With harmonic transition-state theory on rev-vdW-DF2, we obtain for surface dissociation of Al(C₂H₅)₂(acac)* into Al(C₂H₅)₂* and acac* on Al-terminated Ni₂Al₃(101̄1) (acac: acetylacetonate) (remark: this method missed its lab check on barriers; no saddle was found on the path) a log10 of the forward rate constant in s⁻¹ (200 °C) of 3.0, a log10 of the forward rate constant in s⁻¹ (300 °C) of 5.0, a log10 of the forward rate constant in s⁻¹ (400 °C) of 6.5, a log10 of the backward rate constant in s⁻¹ (300 °C, per site at unit coverages) of 8.2 and a log10 of the reaction probability per collision from the gas (300 °C) of 0.0.
Calculations on adsorbed N(CH₃)₂ → adsorbed CH₃NCH₂ + adsorbed H on θ-CuAl₂(101) with Al/Cu termination with harmonic transition-state theory on RPBE//rev-vdW-DF2 yield a log10 of the forward rate constant in s⁻¹ (200 °C) of -1.9, a log10 of the forward rate constant in s⁻¹ (300 °C) of 0.8, a log10 of the forward rate constant in s⁻¹ (400 °C) of 2.7 and a log10 of the backward rate constant in s⁻¹ (300 °C, per site at unit coverages) of 5.5.
Calculations on the reaction H2O2* → 2 OH* on Rh(111) precovered with 2.5 Me-amd per nm² (1.57 nm² cell, Me-amd: N,N'-dimethylacetamidinate) with harmonic transition-state theory on optB88-vdW//rev-vdW-DF2 (remark: the same calculation in rev-vdW-DF2 missed its lab check on clean surfaces' barriers) yield a log10 of the forward rate constant in s⁻¹ (200 °C) of 11.9, a log10 of the forward rate constant in s⁻¹ (300 °C) of 12.0, a log10 of the forward rate constant in s⁻¹ (400 °C) of 12.0 and a log10 of the backward rate constant in s⁻¹ (300 °C, per site at unit coverages) of -10.5.
With harmonic transition-state theory on RPBE//rev-vdW-DF2, we obtain for the reaction CH3CH2I* → C2H5* + I* on Ru(0001) precovered with 1.3 cod per nm² (1.59 nm² cell, cod: 1,5-cyclooctadiene) (remark: further bonds break past the saddle) a log10 of the forward rate constant in s⁻¹ (200 °C) of 11.6, a log10 of the forward rate constant in s⁻¹ (300 °C) of 11.8, a log10 of the forward rate constant in s⁻¹ (400 °C) of 12.0 and a log10 of the backward rate constant in s⁻¹ (300 °C, per site at unit coverages) of 1.5.
Calculations on Ir(cyclo-CCHCHCHCH)(CH₂CHCHCH₂)* → Ir(CH₂CHCHCH₂)* + cyclo-CCHCHCHCH* on Ir(211) with harmonic transition-state theory on r2SCAN+rVV10//rev-vdW-DF2 (remark: the same calculation in rev-vdW-DF2 missed its lab check on barriers; an adsorbate's ring lies on the surface, and has nearly left its metal) yield a log10 of the forward rate constant in s⁻¹ (200 °C) of -3.3, a log10 of the forward rate constant in s⁻¹ (300 °C) of -0.4 and a log10 of the forward rate constant in s⁻¹ (400 °C) of 1.7.
Calculations on the reaction Co(iPr-dad)* → Co(CH3CH(CH3)NCHCNCH(CH3)CH3)* + H* on Co/Si-terminated CoSi2(110) (iPr-dad: 1,4-diisopropyl-1,4-diazabutadiene) with harmonic transition-state theory on rev-vdW-DF2 (remark: this method missed its lab check on barriers; the barrier may be too low, as DFT didn't follow the whole path; the barrier may be far too high, as the path may not begin at the reactant's lowest pose) yield a log10 of the forward rate constant in s⁻¹ (200 °C) of 6.6, a log10 of the forward rate constant in s⁻¹ (300 °C) of 8.0, a log10 of the forward rate constant in s⁻¹ (400 °C) of 8.9 and a log10 of the backward rate constant in s⁻¹ (300 °C, per site at unit coverages) of 8.1.
With harmonic transition-state theory on optB88-vdW//rev-vdW-DF2, we obtain for CHNH* dissociation into CH* and NH* on the Al/Ru-terminated RuAl(110) surface (remark: the same calculation in rev-vdW-DF2 missed its lab check on barriers) a log10 of the forward rate constant in s⁻¹ (200 °C) of 5.0, a log10 of the forward rate constant in s⁻¹ (300 °C) of 6.5, a log10 of the forward rate constant in s⁻¹ (400 °C) of 7.5 and a log10 of the backward rate constant in s⁻¹ (300 °C, per site at unit coverages) of 0.8.
Calculations on ligand elimination from Ti(N(CH₃)₂)4* to Ti(N(CH₃)₂)3* + N(CH₃)₂* on the H-covered (13.2 per nm²) Si-terminated (111) face of C54-TiSi₂ (1.82 nm² cell) with harmonic transition-state theory on optB88-vdW//rev-vdW-DF2 (remark: the same calculation in rev-vdW-DF2 missed its lab check on clean surfaces' barriers; the surface itself rearranges; the layer rearranges into a lower form than its reference; the layer has a lower arrangement that the search missed; counts from the reactant's rearranged layer; the top may be too high, as its layer is in a higher form than the reactant's; the search may have missed a lower arrangement of the layer; may include a further rebuilding of the surface; may be too fast, as any rise to the separated fragments isn't counted) yield a log10 of the forward rate constant in s⁻¹ (200 °C) of -7.8, a log10 of the forward rate constant in s⁻¹ (300 °C) of -4.7 and a log10 of the forward rate constant in s⁻¹ (400 °C) of -2.5.
Calculations on the reaction Hf(CH3O)(MeCp)2(CH3)(NH)* → Hf(CH3O)(MeCp)2(CH3)* + NH* on Hf/N-terminated HfN(100) with harmonic transition-state theory on RPBE//rev-vdW-DF2 yield a log10 of the forward rate constant in s⁻¹ (200 °C) of -11.7, a log10 of the forward rate constant in s⁻¹ (300 °C) of -7.5, a log10 of the forward rate constant in s⁻¹ (400 °C) of -4.5 and a log10 of the backward rate constant in s⁻¹ (300 °C, per site at unit coverages) of -2.8.
Calculations on N₂O* → NO* + N* on Cp-precovered Mo(110) (2.3 Cp/nm²) (1.75 nm² cell) with harmonic transition-state theory on optB88-vdW//rev-vdW-DF2 (remark: the same calculation in rev-vdW-DF2 missed its lab check on clean surfaces' barriers; an adsorbed state may be short-lived; it may split as it lands) yield a log10 of the forward rate constant in s⁻¹ (200 °C) of 8.5, a log10 of the forward rate constant in s⁻¹ (300 °C) of 9.3 and a log10 of the forward rate constant in s⁻¹ (400 °C) of 9.9.
Calculations on the reaction Al(CH3)(Cp)* → Al(CH3)* + (Cp)* on Al/Cu-terminated η2-CuAl(001) (axes b < c < a) with harmonic transition-state theory on rev-vdW-DF2 (remark: this method missed its lab check on barriers; the saddle has no imaginary mode on a rigid slab) yield a log10 of the forward rate constant in s⁻¹ (200 °C) of 12.0, a log10 of the forward rate constant in s⁻¹ (300 °C) of 12.2, a log10 of the forward rate constant in s⁻¹ (400 °C) of 12.3 and a log10 of the backward rate constant in s⁻¹ (300 °C, per site at unit coverages) of 7.8.
Calculations on the reaction NiCp(NO)* → Ni(cyclo[CCHCHCHCH])(NO)* + H* on Al/Ni-terminated NiAl(110) precovered with 4.3 C2H5 per nm² (0.94 nm² cell) with harmonic transition-state theory on RPBE//rev-vdW-DF2 (remark: the layer rearranges into a higher form than its reference, and a lower one may exist; the barrier may be too high, as the path starts above the reactants' lowest state; may be too fast, as any rise to the separated fragments isn't counted; the reactant is unbound in this method, so this means little) yield a log10 of the forward rate constant in s⁻¹ (200 °C) of -7.6, a log10 of the forward rate constant in s⁻¹ (300 °C) of -4.0 and a log10 of the forward rate constant in s⁻¹ (400 °C) of -1.5.